Computed values

## triclinic Sr$_{23}$AgW$_7$ReO$_{48}$ (space group P-1)
r2SCANh results
theoretical density: 6.20 g/cm³

## (110) cubic Mn$_3$V$_2$O$_8$ surface (space group P4$_3$32)
r2SCAN+U results
specific surface energy: 1.0 J m⁻²

## orthorhombic Ba$_3$PtO$_4$ (space group Cmm2)
the study of doping limits (r2SCAN, against HSE06's band edges) results
p-type Fermi-level pinning energy above the valence-band maximum: -0.65 eV
CBM energy minus n-type Fermi-level pinning energy: 0.71 eV

## orthorhombic LaFeO$_3$
r2SCAN results
magnetic moment per atom: 0.0 μ_B/atom
experiment: saturation moment per atom = 0.0088 μB (orthorhombic perovskite, single crystal, in a saturating field, weak ferromagnetic moment of canted antiferromagnet)

## Ta4Nb2Al7 (space group R-3m)
r2SCAN results
B$_0$: 165 GPa

## (110) monoclinic Cu$_2$FeS$_3$ surface (space group Cc)
r2SCAN results
specific surface energy: 0.6 J m⁻²

## tetragonal CsGd$_2$Ru$_8$Si$_4$As$_4$ (space group P4/mmm)
r2SCAN results
formation energy per atom: -0.7 eV per atom

## LuTa4Re3Os2 (space group R-3m), (0001) surface
r2SCAN results
specific surface energy: 2.5 J m⁻²